First-principles data

crystal & symmetry & method & formation enthalpy [eV per atom] \\
\hline
ordered Cs$_{0.5}$Rb$_{0.5}$SbS$_{0.5}$Te$_{1.5}$ & P1 & DFT-PBEsol & -0.53 \\
Pt$_{2}$RbSe$_{3}$ & R$\bar{3}$m, #166 & DFT (LDA) & -0.63 \\
Al$_{4}$Ga$_{3}$Ba & P4/mmm, #123 & hybrid DFT (HSE06) & -0.25 \\
CdZnLa & P6$_{3}$/mmc, #194 & DFT (LDA) & -0.33 \\
Sn7S3Se4 & R3m & DFT (r2SCAN) & -0.41 \\
GaY$_{3}$N & Pm$\bar{3}$m, #221 & rev-vdW-DF2 & -1.11 \\
ordered Ta$_{0.5}$Nb$_{2.5}$Si & P$\bar{4}$m2, #115 & DFT-PBEsol & -0.40 \\
TaPdGeSi & Pmn21 & optPBE-vdW & -0.17 \\